Calculated properties

At the GGA-PBEsol level, tetragonal ZrOS (No. 129) ((001) biaxial strain, ε = -1.5%) shows an orientationally averaged effective hole mass (harmonic average) of 0.480 mₑ.
According to GGA-PBE, HfS2 (Fd-3m) (-1% biaxial strain in the (111) plane) has an orientationally averaged effective hole mass (harmonic average) of 0.456 mₑ, a strain-induced change in total energy of 1.709 meV per atom and an average of the two in-plane principal stresses (tension taken as positive) of -1.094 GPa.
According to GGA-PBE, a 2D form of PtS₂ (platinum sulfide) (ε_biax = +2% in plane) has an orientationally averaged effective hole mass (harmonic average) of 0.815 mₑ, a strain-induced change in total energy of 9.231 meV per atom and a mean in-plane stress (σxx + σyy)/2 (negative in compression) of 2.080 N/m.
According to AM05, Sr₂ZrPbO₆ (strontium zirconium lead oxide) (No. 123) (remark: doubtful) has an orientationally averaged effective hole mass (harmonic average) of 0.569 mₑ.
According to SCAN, Al2AsSb (P3m1) has an orientationally averaged effective hole mass (harmonic average) of 0.269 mₑ.
According to GGA-PBEsol, a 2D form of CaHBr has an orientationally averaged effective hole mass (harmonic average) of 2.952 mₑ.
At the GGA-PBEsol level, AgMgHBr₂ (No. 10) (remark: doubtful) shows an orientationally averaged effective hole mass (harmonic average) of 0.856 mₑ.
At the GGA-PBEsol level, WO₃ (tungsten oxide) (No. 129) (uniaxially strained by +2.25% along [001], zero transverse strain) (remark: doubtful) shows an orientationally averaged effective hole mass (harmonic average) of 1.640 mₑ.
At the GGA-PBE level, Ba2TiSi2O8 (P4bm) (+1.5% biaxial strain in the (001) plane) (remark: doubtful) shows an orientationally averaged effective hole mass (harmonic average) of 2.680 mₑ.
According to GLLB-SC, SnPbHf₂O₆ (tin lead hafnium oxide) (No. 38) has an orientationally averaged effective hole mass (harmonic average) of 0.715 mₑ.
At the rev-vdW-DF2 level, MoW₃S₆Se₂ (No. 8) (+1.6% axial strain in the [001] direction) shows an orientationally averaged effective hole mass (harmonic average) of 0.668 mₑ.
According to DFT-LDA, Rb₂GeSe₃ (No. 12) (-2.4% axial strain in the [001] direction) has an orientationally averaged effective hole mass (harmonic average) of 1.310 mₑ.
At the optB86b-vdW level, WMo₃Te₈ (tungsten molybdenum telluride) (No. 25) shows an orientationally averaged effective hole mass (harmonic average) of 1.441 mₑ.
According to DFT-LDA, MgZnTe₂ (magnesium zinc telluride) (No. 115) ((110) biaxial strain, ε = +2.4%) has an orientationally averaged effective hole mass (harmonic average) of 0.243 mₑ.
At the rSCAN level, Al₂PAs (No. 160) shows an orientationally averaged effective hole mass (harmonic average) of 0.304 mₑ.
According to GGA-PBE, YAlO3 (Imma) (+1.5% uniaxial strain along [001]) has an orientationally averaged effective hole mass (harmonic average) of 0.982 mₑ, a strain-induced change in total energy of 2.587 meV per atom and a uniaxial stress (tension positive) of 5.345 GPa.
At the GGA-PBE level, Cu4NCl (P-43m) (remark: doubtful) shows an orientationally averaged effective hole mass (harmonic average) of 1.235 mₑ.
At the GGA-PBEsol level, cubic ZrO2 (Fm-3m) (at 9 GPa) shows an orientationally averaged effective hole mass (harmonic average) of 0.697 mₑ.
At the GGA-PBEsol level, Al2InGaO6 (P-6m2) (remark: doubtful) shows an orientationally averaged effective hole mass (harmonic average) of 1.843 mₑ.
At the r2SCAN+rVV10 level, In₂Ga₂SeTe₃ (No. 42) ((100) biaxial strain, ε = +1.5%) shows an orientationally averaged effective hole mass (harmonic average) of 0.377 mₑ.
At the GGA-PBEsol level, CuBiO2 (Immm) (-0.75% biaxial strain in the (010) plane) shows an orientationally averaged effective hole mass (harmonic average) of 1.288 mₑ, a strain-induced change in total energy of 1.262 meV per atom and an average of the two in-plane principal stresses (tension taken as positive) of -1.410 GPa.
According to GLLB-SC, SrC₂N₂Te₂ (No. 15) (remark: doubtful) has an orientationally averaged effective hole mass (harmonic average) of 1.386 mₑ.
At the WC level, orthorhombic SrH₂ shows an orientationally averaged effective hole mass (harmonic average) of 2.551 mₑ.
At the r2SCAN+D3(BJ) level, Al₃PAs₂ (No. 44) shows an orientationally averaged effective hole mass (harmonic average) of 0.305 mₑ.
At the GGA-PBE level, Al₃InP₄ (aluminum indium phosphide) (No. 215) ((001) biaxial strain, ε = +0.5%) shows an orientationally averaged effective hole mass (harmonic average) of 0.348 mₑ.
According to mBJ, CdZnS₂ (cadmium zinc sulfide) (No. 156) has an orientationally averaged effective hole mass (harmonic average) of 0.849 mₑ.
According to GGA-PBEsol, cubic K2SiF6 (Fm-3m) (remark: doubtful) has an orientationally averaged effective hole mass (harmonic average) of 5.511 mₑ.
At the MS2 level, Ba₂AlTaO₆ (barium aluminum tantalum oxide) (No. 123) (remark: doubtful) shows an orientationally averaged effective hole mass (harmonic average) of 1.432 mₑ.
According to r²SCAN, CdS (cadmium sulfide) (No. 156) has an orientationally averaged effective hole mass (harmonic average) of 0.370 mₑ. Measurements on CdS (wurtzite, P63mc) find a hole mass of 0.8 m_e.
At the r2SCAN+rVV10 level, YSc2In2N5 (Cm) shows an orientationally averaged effective hole mass (harmonic average) of 0.557 mₑ.
According to GGA-PBE, LaYLuScO6 (R3) has an orientationally averaged effective hole mass (harmonic average) of 1.368 mₑ.
At the GGA-PBE level, WMo₃O₁₂ (tungsten molybdenum oxide) (No. 6) ((001) biaxial strain, ε = +1.5%) shows an orientationally averaged effective hole mass (harmonic average) of 1.823 mₑ.